DFT results

[ωB97X-D3(BJ)] gaseous PtH2Cl2(CO)2: dipole moment = 2.66 D
[PBE0-D3(BJ)] gaseous [Sr(NEt2)2]2: dipole moment = 8.76 D, HOMO energy = -3.97 eV, theoretical HOMO-LUMO gap = 2.79 eV, zero-point energy = 1439.6 kJ/mol, standard entropy at 298 K = 849 J/(mol K), harmonic wavenumber of the strongest infrared band = 2847 cm-1
[ωB97M-V without VV10//ωB97X-D3(BJ)] gaseous AlCl2(NEtMe), name: dichloro(ethylmethylamido)aluminium: dipole moment = 2.34 D
[PBE0-D3(BJ)] gaseous AlMeCl2(NH2Me): dipole moment = 6.17 D, HOMO energy = -7.91 eV, theoretical HOMO-LUMO gap = 7.10 eV, zero-point energy = 281.5 kJ/mol, standard entropy at 298 K = 417 J/(mol K), harmonic wavenumber of the strongest infrared band = 711 cm-1
[ωB97X-D3(BJ)] gaseous RhH(C2H4)Cp(OH): dipole moment = 3.30 D
[rev-vdW-DF2] gaseous MoCl5, the monomer of Mo2Cl10, from the crystal with space group C2/m, 3 formula units per primitive cell: dipole moment = 0.63 D, lowest harmonic wavenumber = 49 cm-1
[ωB97M-V without VV10//ωB97X-D3(BJ)] gaseous BiO, name: bismuth monoxide: dipole moment = 4.27 D
[scalar-relativistic r2SCAN] an isolated pair of neutral V and Y atoms, lowest electronic state found, positive if the Y end is positive: dipole moment (2 Å apart) = 2.26 D, dipole moment (2.2 Å apart) = 0.36 D
[ωB97M-V without VV10//ωB97X-D3(BJ)] gaseous SiH(NHMe), name: hydrido(methylamido)silicon: dipole moment = 2.05 D
[ωB97M-V without VV10//ωB97X-D3(BJ)] gaseous SiBr(OMe)3, name: bromotrimethoxysilane: dipole moment = 0.22 D
[ωB97M-V without VV10//ωB97X-D3(BJ)] gaseous SeCl(OMe), name: chloro(methoxo)selenium: dipole moment = 1.82 D
[ωB97X-D3(BJ)] gaseous SiBr3CH3: dipole moment = 1.94 D
[scalar-relativistic r2SCAN] an isolated pair of neutral Si and W atoms, lowest electronic state found, positive if the W end is positive: dipole moment (0.6 Å apart) = 4.22 D, dipole moment (0.7 Å apart) = 3.69 D, dipole moment (0.8 Å apart) = 2.65 D, dipole moment (0.9 Å apart) = 1.89 D, dipole moment (1 Å apart) = 1.53 D, dipole moment (1.1 Å apart) = 1.80 D
[ωB97M-V without VV10//ωB97X-D3(BJ)] gaseous CoCl2(NH3), name: amminedichlorocobalt: dipole moment = 5.77 D
[scalar-relativistic r2SCAN] neutral Te atom interacting with a neutral Ba atom in vacuum, most stable electronic state found, plus sign indicates excess positive charge on the Ba side: dipole moment (2.4 Å apart) = 7.91 D, dipole moment (2.6 Å apart) = 9.59 D
[scalar-relativistic r2SCAN] an isolated pair of neutral P and Ar atoms, lowest electronic state found, positive if the Ar end is positive: dipole moment (0.45 Å apart) = 0.70 D, dipole moment (0.5 Å apart) = 0.73 D, dipole moment (0.6 Å apart) = 1.01 D, dipole moment (0.7 Å apart) = 1.31 D, dipole moment (0.8 Å apart) = 3.19 D, dipole moment (0.9 Å apart) = 2.74 D
[scalar-relativistic r2SCAN] an isolated pair of neutral Na and Ge atoms, lowest electronic state found, positive if the Ge end is positive: dipole moment (1.6 Å apart) = -2.90 D, dipole moment (1.8 Å apart) = -4.14 D, dipole moment (2 Å apart) = -5.08 D, dipole moment (2.2 Å apart) = -5.77 D, dipole moment (2.4 Å apart) = -6.35 D
[PBE0-D3(BJ)] gaseous [Sn(OEt)4]2: dipole moment = 0.01 D, HOMO energy = -7.56 eV, theoretical HOMO-LUMO gap = 6.33 eV, zero-point energy = 1481.9 kJ/mol, standard entropy at 298 K = 961 J/(mol K), harmonic wavenumber of the strongest infrared band = 1127 cm-1
[ωB97X-D3(BJ)] gaseous In(SiH3): dipole moment = 1.72 D
[scalar-relativistic r2SCAN] neutral Cl atom interacting with a neutral Cu atom in vacuum, most stable electronic state found, plus sign indicates excess positive charge on the Cu side: dipole moment (1.8 Å apart) = 3.79 D
[ωB97M-V without VV10//ωB97X-D3(BJ)] gaseous BCl2I, name: dichloroiodoborane: dipole moment = 0.06 D
[PBE0-D3(BJ)] gaseous CrCl3: dipole moment = 0.33 D, HOMO energy = -8.61 eV, theoretical HOMO-LUMO gap = 3.98 eV, zero-point energy = 9.8 kJ/mol, standard entropy at 298 K = 340 J/(mol K), harmonic wavenumber of the strongest infrared band = 505 cm-1
[PBE0-D3(BJ)] gaseous TeCl(NEtMe): dipole moment = 2.91 D, HOMO energy = -6.20 eV, theoretical HOMO-LUMO gap = 4.31 eV, zero-point energy = 293.5 kJ/mol, standard entropy at 298 K = 397 J/(mol K), harmonic wavenumber of the strongest infrared band = 3021 cm-1
[ωB97M-V without VV10//ωB97X-D3(BJ)] gaseous 4-MeOC6H4NH2, name: 4-methoxyaniline: dipole moment = 1.62 D, mean static electronic polarizability = 14.9 Å³